{"formula": "dissociative electron capture by gaseous PdBr2 to give PdBr⁻ and atomic bromine", "xc": "CCSD(T)//ωB97X-D3(BJ)", "remark": "not checked against measurements", "thermochemical threshold at 0 K [eV]": -0.30}
{"formula": "the gas-phase dissociative ionization e⁻ + NbMe3 → NbMe2 + CH3⁺ + 2 e⁻", "xc": "B2GP-PLYP-D3(BJ)//ωB97X-D3(BJ)", "remark": "not checked against measurements", "thermochemical threshold at 0 K [eV]": 12.54}
{"formula": "SiH(NMe2)3 adsorbed on bare monoclinic ZrO2(-111)", "case": "molecularly adsorbed at 0.75 per nm²", "xc": "HSE06-D3//r2SCAN+rVV10", "remark": "not checked against measurements", "electronic adsorption energy ΔE_ads, exothermic negative [eV]": -2.12}
{"formula": "the gas-phase reaction Al(allyl)Me2 → AlMe2 + allyl", "xc": "PBE0-D3(BJ)", "remark": "not checked against measurements", "bond dissociation enthalpy, ΔH_298 [kJ mol⁻¹]": 275.4, "entropy of reaction at 298 K and 1 bar [J/(mol K)]": 172}
{"formula": "the gas-phase dissociative ionization e⁻ + HfF2(NH3) → HfF(NH3)⁺ + F + 2 e⁻", "xc": "PBE0-D3(BJ)//ωB97X-D3(BJ)", "remark": "not checked against measurements; the spin-orbit correction may lower a closed shell slightly too much", "thermochemical threshold at 0 K [eV]": 12.44}
{"formula": "Ca and Hf co-doped wurtzite Al0.75Sc0.25N (2.08% and 2.08% of cation sites, respectively)", "case": "zero stress, one Al34Sc12HfCaN48 special quasirandom structure (SQS), single-domain", "xc": "r2SCAN meta-GGA", "remark": "not checked against measurements", "e33 piezoelectric coefficient [C/m2]": 2.16, "e31 piezoelectric coefficient [C/m2]": -0.67, "e15 piezoelectric coefficient [C/m2]": -0.28, "effective piezoelectric stress coefficient e31,f of a clamped film [C/m2]": -1.79}
{"formula": "bare Mo(110) slab", "case": "N atom (in NH2; bonded to 2 H, and to 2 Mo of the surface; one of 2 alike) of the adsorbed product of the step N2H4 → NH2* + NH2* (N2H4 dissociates at its N-N bond), coverage 0.89 × 10¹⁴ cm⁻²", "xc": "RPBE ΔSCF on r2SCAN+rVV10 geometries", "remark": "not checked against measurements; the product may have lower forms", "N 1s core-level shift (CLS) referenced to N with 2 H and one N as neighbors in the free N2H4 molecule, with the surface's pre-adsorption work function added [eV]": -3.40}
{"formula": "monoclinic HfO2", "case": "C_O–F_O center, O site (4 × Hf, 2.14–2.25 Å) + O site (3 × Hf, 2.04–2.14 Å), q = -1", "xc": "r2SCAN meta-GGA", "remark": "such values missed their lab check", "initial-state O 1s core-level binding-energy shift relative to the perfect crystal (single atom 2.7 Å from the defect center, lower value of the 2 inequivalent sites at that distance) [eV]": -0.35, "initial-state O 1s core-level shift (CLS, binding-energy scale) from pristine bulk for one atom in the shell 2.7 Å from the defect center, higher in value of the shell's 2 site classes [eV]": -0.27, "O 1s XPS binding energy shift from the pristine host (initial-state approximation, one atom 2.9 Å away from the defect center) [eV]": -0.34, "O 1s XPS binding energy shift from the pristine host (initial-state approximation, one atom 3.0 Å away from the defect center) [eV]": -0.35, "oxygen 1s initial-state chemical shift in binding energy, referenced to the perfect lattice and averaged over the 2 atoms in the lower-valued of 2 distinct sets lying 3.1 Å from the centre of the defect [eV]": -0.26, "initial-state O 1s core-level shift (CLS, binding-energy scale) from pristine bulk for one atom in the shell 3.1 Å from the defect center, higher in value of the shell's 2 site classes [eV]": -0.19}
{"formula": "gaseous Al(allyl)3", "xc": "PBE0-D3(BJ)", "molecular dipole moment [D]": 0.37, "HOMO energy level [eV]": -6.28, "calculated ΔE_HOMO-LUMO [eV]": 5.38, "zero-point vibrational correction [kJ mol⁻¹]": 551.4, "S⦵(298 K) [J/(mol K)]": 474, "strongest infrared absorption peak, harmonic wavenumber [cm^-1]": 902}
{"formula": "SiH3F_ads → SiH2F_ads + H_ads on silicon-terminated Mo3Si(110)", "xc": "rev-vdW-DF2", "remark": "this method missed its lab check; no saddle was found on the path; the top lies below the separated reactants or products", "ΔE_max of the proposed path vs. adsorbed reactant [eV]": 0.21, "E_max(proposed path) − E(gas-phase reactant) [eV]": -1.35}
{"formula": "β-Si3N4(0001) with 6.0 OH and 6.0 NH per nm²", "case": "reaction O-H* + HfCl4 → O-HfCl3* + HCl (first ligand exchange), 1.50 nm² cell", "xc": "r2SCAN+rVV10", "Hf–O distance for the bond formed in the reaction, in the product [angstrom]": 2.02}
{"formula": "reaction (Cp)* → CHCHCHCHCH* on Si-terminated PtSi(011) (axes b < a < c)", "xc": "RPBE//rev-vdW-DF2", "remark": "not checked against measurements", "reaction energy at infinite separation of the adsorbed species [eV]": 0.26}
{"formula": "Si4O5N2-covered Si(001)", "case": "Si atom (bonded to 1 H at 1.48 Å, 1 O at 1.76 Å and 2 Si at 2.30 to 2.39 Å; bonded to the added H; 1.8 Å into the Si from the interface) at interstitial H (charge +1; 0.9 Å into the Si from the interface) in a stack", "xc": "PBEsol ΔSCF on HSE06 geometries", "remark": "atoms' shifts narrowly missed their lab check; one small model of the interface; the frozen core made Si's shifts 12% too large in test molecules", "ΔEB(Si 2p) relative to the same atom in the defect-free system [eV]": 0.66, "initial-state term of ΔEB(Si 2p) relative to the same atom in the defect-free model [eV]": 0.54, "Si 2p chemical shift due to final-state effects, relative to the same atom in the defect-free system [eV]": 0.12}
{"formula": "amorphous In-Zn mixed oxide with a molar In-to-Zn ratio of 1:1", "case": "O atom (bonded to 2 In and 2 Zn; 3.83 Å from the defect) at interstitial H (charge +1; as a hydroxyl; nearest metals In at 2.6 Å, Zn at 2.6 Å, In at 2.7 Å, In at 2.9 Å and In at 3.0 Å)", "xc": "LAK on r2SCAN geometries", "remark": "such values missed their lab check; a learned potential made the glass; includes a lasting rearrangement of the glass", "¹⁷O quadrupole coupling constant (C_Q) [MHz]": -2.45}
{"formula": "a-In–Ga–Zn–O with cation ratio In:Ga:Zn = 1:1:2", "case": "Zn atom (bonded to 4 O at 1.94 to 1.99 Å), defect-free, melt-quenched sample 2", "xc": "r2SCAN with semicore states", "remark": "such values missed their lab check; a learned potential made the glass", "C_Q(⁶⁷Zn) [MHz]": 11.0}
{"formula": "amorphous In-Ga-Zn oxide (In:Ga:Zn = 2:1:1)", "case": "Zn atom (bonded to 4 O; 3.96 Å from the defect) at interstitial H (charge +1; as a hydroxyl; nearest metals In at 2.6 Å, Ga at 2.6 Å, In at 2.6 Å, Ga at 2.6 Å and In at 2.9 Å)", "xc": "r2SCAN meta-GGA", "remark": "not checked against measurements; a learned potential made the glass; includes a lasting rearrangement of the glass; without the cell's charged background, about 0.2 eV higher per unit of positive charge; with the core hole its sign may differ", "initial-state Zn 1s core-level binding energy shift relative to the Zn average in the defect-free film [eV]": 0.24, "initial-state zinc 1s core-electron binding energy minus that of the same atom without the defect [eV]": 0.04}
{"formula": "cassiterite (SnO2)", "case": "N_O–N_O center, most stable configuration of each charge state", "xc": "HSE06 hybrid DFT", "remark": "not checked against measurements", "(0/-) CTL above the VBM [eV]": 2.41, "linear pressure coefficient of ε(0/-1) − E_VBM [meV/GPa]": 1, "shift per unit pressure of the (0/-1) trap depth measured from the conduction band edge, EC − ET [meV/GPa]": 54}
{"formula": "F_ad on the (111) face of Ir", "case": "fluorine overlayer of 10.3 atoms/nm² (6 per cell), most loosely bound atom at its most stable binding site, others left adsorbed", "xc": "rev-vdW-DF2", "signed vertical distance of F above the clean slab's top atoms [angstrom]": 1.94, "F–Ir NN distance [angstrom]": 1.92, "nearest-neighbor F–F distance between this atom and the rest of the layer [angstrom]": 2.73, "F Bader charge [e]": -0.44}
{"formula": "reaction Rh(cod)(Cp)* + O* → Rh(cyclo[CCHCHCHCH])(cod)* + OH* on Rh(111) precovered with 7.6 O per nm²", "case": "1.57 nm² cell, cod: 1,5-cyclooctadiene", "xc": "RPBE//rev-vdW-DF2", "remark": "the layer rearranges into a higher form than its reference, and a lower one may exist; the search may have missed a lower arrangement of the layer; the clean surface's cell may differ in width", "difference in gas-referenced transition-state energy between the covered and clean surfaces (covered − clean) [eV]": 0.59}
{"formula": "GeH4 adsorbed on AlN(0001) with NH2 on 3/4 of the top Al atoms and NH3 on the remaining 1/4", "case": "molecularly adsorbed at 1.00 per nm²", "xc": "r2SCAN+rVV10", "remark": "the slab has an unscreened polarization field", "net Bader charge of the adsorbate [e]": 0.00, "adsorption-induced change in vacuum level, ΔE_vac [eV]": 0.08}
{"formula": "AlMe2Cl adsorbed on Si(100)-(2×1), with one OH and one H on each dimer, and every OH on the same side of the row", "case": "coverage 0.85 per nm², intact", "xc": "rev-vdW-DF2//r2SCAN+rVV10", "remark": "not checked against measurements", "Ead with ½ E([AlMe2Cl]2) as the gas-phase reference [eV]": -0.85}
{"formula": "amorphous Ga-Zn mixed oxide with a molar Ga-to-Zn ratio of 5:1", "case": "O atom (neighbours Ga at 1.87 Å (which has 3 O), Ga at 1.88 Å (5 O), Ga at 1.95 Å (5 O); 2.82 Å from the defect) at an O vacancy holding one H (charge 0; as H on metal; the missing O was bonded to 3 Ga; nearest metals Ga at 1.7 Å, Ga at 1.8 Å, Ga at 2.0 Å, Ga at 3.2 Å and Ga at 3.5 Å)", "xc": "LAK on r2SCAN geometries", "remark": "a learned potential made the glass; this form is never the stable one in HSE06", "s contribution to the local spin moment in the PAW sphere [electrons]": 0.008, "p component of the local spin magnetization in the PAW sphere [electrons]": 0.040}
{"formula": "gadolinium and germanium co-doped monoclinic HfO2 (P21/c) on 12.5% and 6.25% of cation sites respectively, with 3.12% of O sites vacant for charge compensation", "case": "zero pressure, one Hf26Gd4Ge2O62 SQS", "xc": "r2SCAN meta-GGA", "remark": "not checked against measurements; a more distorted form of the stress-free monoclinic phase is lower", "E − E_Pca2_1 [meV per formula unit]": -13.6}
{"formula": "the gas-phase oxidative addition Ir(acac)(cod) + NH3 → IrH(acac)(NH2)(cod)", "case": "acac: acetylacetonate, cod: 1,5-cyclooctadiene", "xc": "ωB97X-D3(BJ)", "Ir Hirshfeld charge (first reactant) [e]": 0.20, "N–H interatomic distance for the bond undergoing reaction in the second reactant [angstrom]": 1.01, "second-reactant Mayer bond order for the N–H bond that undergoes reaction": 1.00, "q(N) (Hirshfeld, second reactant) [e]": -0.33}
{"formula": "added oxygen atom in amorphous Ta2N", "case": "averaged over supercells, no ZPE correction", "xc": "PBEsol on rescaled r2SCAN geometries", "remark": "not checked against measurements; the glass itself settled at a site, which makes this unsure; a most stable site has a host atom moved to another place, and a lower one may have been missed; a learned potential made the glass", "solution energy per atom at the energetically most favourable site, relative to spin-triplet O2(g) [eV]": -4.03}
{"formula": "(110) RuAl with 1.0 Br nm⁻² on its terrace", "case": "etch step *Al + *Br → AlBr(g) (the Al is an adatom, and takes Br from the terrace), periodic surface cell, 1.00 nm² in area", "xc": "rev-vdW-DF2//r2SCAN+rVV10", "remark": "not checked against measurements; its electronic state is in doubt; r2SCAN+rVV10's magnetism here may be an artefact", "overall reaction energy to the desorbed products [eV]": 3.07, "ΔE_rxn before desorption of the products [eV]": 0.06, "reaction energy of the product desorption step [eV]": 3.02}
{"formula": "a free-standing (01-12) film of 7 cation layers cut from α (corundum, R-3c) Al2O3", "case": "indexed on a 4.8 × 4.8 × 13.0 Å cell, bare", "xc": "r2SCAN+rVV10", "remark": "not checked against measurements", "ECN of cation layer 7 from the higher-vacuum-level face": 4.8}
{"formula": "decomposition of surface-bound CH2N to surface-bound CH2 and nitrogen adatom on Ru(10-11)", "xc": "r2SCAN+rVV10//rev-vdW-DF2", "remark": "the same calculation in rev-vdW-DF2 missed its lab check", "Ea from the adsorbed reactant [eV]": 1.21}
{"formula": "BN", "sg": "#216", "case": "Frank partial bounding an extrinsic stacking fault, Burgers vector b = 1/3⟨111⟩, dislocation line ∥ ⟨110⟩, stacking fault plane (111), most stable core found, periodic dipole array, core–core distance 12 Å", "xc": "r2SCAN meta-GGA", "remark": "not checked against measurements; the cell has little or no gap, so it may not be converged", "min. bond angle (B core) [degrees]": 88, "widest bond angle at the boron core [degrees]": 133}
{"formula": "bulk-phase Cu", "sg": "Fm-3m", "case": "etch reaction Cu(s) + 2 HCOOH(g) → Cu(HCOO)2(g) + H2(g)", "xc": "rev-vdW-DF2//r2SCAN+rVV10", "remark": "only r2SCAN+rVV10 has a lab check's verdict", "ΔE_overall per atom removed [eV]": 1.78}
{"formula": "Si-O cleavage by aqueous HO2⁻ (O-O bond preserved) in a Si(OSiH3)3-OH cluster representing SiO2", "case": "explicit solvation by 3 further H2O, 1 mol dm⁻³ etchant, by an associative mechanism", "xc": "r2SCAN-D4/SMD//B3LYP-D4", "remark": "this method missed its lab check", "free energy of the pre-reaction complex with respect to the isolated reactants at 25 °C [kJ mol⁻¹]": -21.4, "Gibbs free energy of the first transition state (Si-O bond formation) relative to the separated reactants at 25 °C [kJ mol⁻¹]": 18.5, "Gibbs energy of the addition intermediate at 25 °C measured from the isolated reactants [kJ mol⁻¹]": 0.9, "relative Gibbs energy of TS2 (Si-O cleavage and H transfer, 25 °C, separated reactants = 0) [kJ mol⁻¹]": 51.8, "Gibbs free energy of the product complex relative to the separated reactants at 25 °C [kJ mol⁻¹]": 2.2}
{"formula": "SiO2(101) (α-cristobalite, single SiOH: 4.9 nm⁻²)", "case": "C atom (in C6H14NSi; bonded to 2 H, N and C; one of 2 alike) of the adsorbed product of the step O-H* + SiMe3(NC4H8) → O-SiMe2(NC4H8)* + CH4, coverage 0.61 × 10¹⁴ cm⁻²", "xc": "HSE06 ΔSCF on r2SCAN+rVV10 geometries", "remark": "not checked against measurements; the product may have lower forms", "core-level C 1s binding-energy shift (relative to C bonded to 2 H, N and C in gaseous SiMe3(NC4H8)) [eV]": 0.10}